First-principles data

[r²SCAN] B2 CuPd [Pm-3m], 600 K (remark: metallic, and in good metals electrons carry most of the heat; by r2SCAN, their part is 200 W/(m K) at 300 K; the lattice part leaves out scattering by electrons, so may be too high): lattice heat conductivity = 3.1 W/(m K), phonon thermal conductivity of the isotopically pure crystal = 3.1 W/(m K), lattice thermal conductivity κL for 100 nm grains = 2.9 W/(m K), lattice thermal diffusivity αL = 1.0 mm²/s, CV per unit volume = 3.09 MJ/(m³ K), heat-capacity-weighted anharmonic linewidth-to-frequency ratio in percent = 7.4
[r2SCAN+U+rVV10] rhombohedral MoO2 [R3m], 600 K: phonon thermal conductivity along the a axis = 87 W/(m K), κL,b = 87 W/(m K), lattice thermal conductivity κl in the c direction = 2.3 W/(m K)
[r²SCAN] trigonal GaInIrO6 [P-31c], 600 K: lattice heat conductivity = 4.7 W/(m K), phonon thermal conductivity of the isotopically pure crystal = 4.7 W/(m K), lattice thermal conductivity κL for 100 nm grains = 3.4 W/(m K), lattice thermal diffusivity αL = 1.4 mm²/s, CV per unit volume = 3.37 MJ/(m³ K), heat-capacity-weighted anharmonic linewidth-to-frequency ratio in percent = 3.1
[r2SCAN+rVV10] tetragonal CsNaS [P4/nmm], 300 K: phonon thermal conductivity along the a axis = 1.9 W/(m K), κL,b = 1.9 W/(m K), lattice thermal conductivity κl in the c direction = 1.3 W/(m K)
[r²SCAN] monoclinic FMo2O7Sc [P2/c], 600 K: phonon thermal conductivity along the a axis = 3.4 W/(m K), κL,b = 2.4 W/(m K), lattice thermal conductivity κl in the c direction = 3.2 W/(m K)
[r²SCAN] α-B, 300 K: lattice heat conductivity = 120 W/(m K), phonon thermal conductivity of the isotopically pure crystal = 140 W/(m K), lattice thermal conductivity κL for 100 nm grains = 37 W/(m K), lattice thermal diffusivity αL = 47 mm²/s, CV per unit volume = 2.49 MJ/(m³ K), heat-capacity-weighted anharmonic linewidth-to-frequency ratio in percent = 0.22 [experiment: B (β-rhombohedral, R-3m): thermal conductivity 27.4 W/(m K) (298 K)]
[r²SCAN] Na2CeS3 [C2/m], at 300 K: phonon thermal conductivity along the a axis = 2.2 W/(m K), κL,b = 1.8 W/(m K), lattice thermal conductivity κl in the c direction = 1.4 W/(m K)
[r²SCAN] monoclinic Ba6O12Ru2Zn [C2/m], 600 K: lattice heat conductivity = 2.0 W/(m K), phonon thermal conductivity of the isotopically pure crystal = 2.0 W/(m K), lattice thermal conductivity κL for 100 nm grains = 1.6 W/(m K), lattice thermal diffusivity αL = 0.78 mm²/s, CV per unit volume = 2.53 MJ/(m³ K), heat-capacity-weighted anharmonic linewidth-to-frequency ratio in percent = 5.3
[r²SCAN] monoclinic C3GaNSi3 [Pm], 300 K: lattice heat conductivity = 160 W/(m K), phonon thermal conductivity of the isotopically pure crystal = 170 W/(m K), lattice thermal conductivity κL for 100 nm grains = 39 W/(m K), lattice thermal diffusivity αL = 69 mm²/s, CV per unit volume = 2.27 MJ/(m³ K), heat-capacity-weighted anharmonic linewidth-to-frequency ratio in percent = 0.22
[r²SCAN] MnFeGe [P-3m1], at 600 K (remark: metallic, and in good metals electrons carry most of the heat; the lattice part leaves out scattering by electrons, so may be too high): phonon thermal conductivity along the a axis = 2.2 W/(m K), κL,b = 2.2 W/(m K), lattice thermal conductivity κl in the c direction = 1.4 W/(m K)
[r²SCAN] Sr3Ge2O7 [I4/mmm], at 300 K: phonon thermal conductivity along the a axis = 9.1 W/(m K), κL,b = 9.1 W/(m K), lattice thermal conductivity κl in the c direction = 5.2 W/(m K)
[r²SCAN] rhombohedral O12RhY6 [R-3], 300 K: lattice heat conductivity = 4.2 W/(m K), phonon thermal conductivity of the isotopically pure crystal = 4.2 W/(m K), lattice thermal conductivity κL for 100 nm grains = 2.9 W/(m K), lattice thermal diffusivity αL = 1.7 mm²/s, CV per unit volume = 2.46 MJ/(m³ K), heat-capacity-weighted anharmonic linewidth-to-frequency ratio in percent = 2.6
[r2SCAN+rVV10] orthorhombic CaCdP2Sr [Cmc21], 300 K: lattice heat conductivity = 2.7 W/(m K), phonon thermal conductivity of the isotopically pure crystal = 2.7 W/(m K), lattice thermal conductivity κL for 100 nm grains = 1.8 W/(m K), lattice thermal diffusivity αL = 1.7 mm²/s, CV per unit volume = 1.57 MJ/(m³ K), heat-capacity-weighted anharmonic linewidth-to-frequency ratio in percent = 2.1
[r2SCAN+rVV10] hexagonal Se2W [P63mc], 600 K: phonon thermal conductivity along the a axis = 27 W/(m K), κL,b = 27 W/(m K), lattice thermal conductivity κl in the c direction = 0.76 W/(m K)
[r²SCAN] monoclinic IS8Si2Tb3 [C2/c], 600 K: lattice heat conductivity = 0.52 W/(m K), phonon thermal conductivity of the isotopically pure crystal = 0.53 W/(m K), lattice thermal conductivity κL for 100 nm grains = 0.50 W/(m K), lattice thermal diffusivity αL = 0.30 mm²/s, CV per unit volume = 1.77 MJ/(m³ K), heat-capacity-weighted anharmonic linewidth-to-frequency ratio in percent = 7.4
[r2SCAN+U] monoclinic Cr2O13P4 [P21/c], 300 K: phonon thermal conductivity along the a axis = 2.5 W/(m K), κL,b = 3.3 W/(m K), lattice thermal conductivity κl in the c direction = 2.6 W/(m K)
[r²SCAN] Li2BaMg(PO4)2 [P-3], at 600 K: phonon thermal conductivity along the a axis = 2.0 W/(m K), κL,b = 2.0 W/(m K), lattice thermal conductivity κl in the c direction = 1.4 W/(m K)
[r2SCAN+rVV10] monoclinic AgCsPSe3 [P21/c], 300 K: lattice heat conductivity = 0.38 W/(m K), phonon thermal conductivity of the isotopically pure crystal = 0.38 W/(m K), lattice thermal conductivity κL for 100 nm grains = 0.34 W/(m K), lattice thermal diffusivity αL = 0.29 mm²/s, CV per unit volume = 1.31 MJ/(m³ K), heat-capacity-weighted anharmonic linewidth-to-frequency ratio in percent = 5.4
[r²SCAN] CuZrTiO5 [P212121], at 600 K: lattice heat conductivity = 2.4 W/(m K), phonon thermal conductivity of the isotopically pure crystal = 2.4 W/(m K), lattice thermal conductivity κL for 100 nm grains = 2.1 W/(m K), lattice thermal diffusivity αL = 0.68 mm²/s, CV per unit volume = 3.46 MJ/(m³ K), heat-capacity-weighted anharmonic linewidth-to-frequency ratio in percent = 6.8
[r²SCAN] monoclinic La2O6PdZn [P21/c], 300 K: phonon thermal conductivity along the a axis = 4.2 W/(m K), κL,b = 3.3 W/(m K), lattice thermal conductivity κl in the c direction = 4.3 W/(m K)
[r²SCAN] orthorhombic perovskite BiInO3 [Pna21], 300 K: lattice heat conductivity = 3.1 W/(m K), phonon thermal conductivity of the isotopically pure crystal = 3.1 W/(m K), lattice thermal conductivity κL for 100 nm grains = 2.1 W/(m K), lattice thermal diffusivity αL = 1.3 mm²/s, CV per unit volume = 2.46 MJ/(m³ K), heat-capacity-weighted anharmonic linewidth-to-frequency ratio in percent = 4.0
[r²SCAN] triclinic Ca2MoN3 [P-1], 600 K: phonon thermal conductivity along the a axis = 1.7 W/(m K), κL,b = 2.2 W/(m K), lattice thermal conductivity κl in the c direction = 2.0 W/(m K)
[r²SCAN] clinopyroxene GeMgO3 [C2/c], 300 K: lattice heat conductivity = 13 W/(m K), phonon thermal conductivity of the isotopically pure crystal = 13 W/(m K), lattice thermal conductivity κL for 100 nm grains = 7.4 W/(m K), lattice thermal diffusivity αL = 4.7 mm²/s, CV per unit volume = 2.72 MJ/(m³ K), heat-capacity-weighted anharmonic linewidth-to-frequency ratio in percent = 1.1
[r2SCAN+rVV10] orthorhombic Br3Sm [Cmcm], 300 K: lattice heat conductivity = 2.1 W/(m K), phonon thermal conductivity of the isotopically pure crystal = 2.1 W/(m K), lattice thermal conductivity κL for 100 nm grains = 1.6 W/(m K), lattice thermal diffusivity αL = 1.5 mm²/s, CV per unit volume = 1.38 MJ/(m³ K), heat-capacity-weighted anharmonic linewidth-to-frequency ratio in percent = 2.4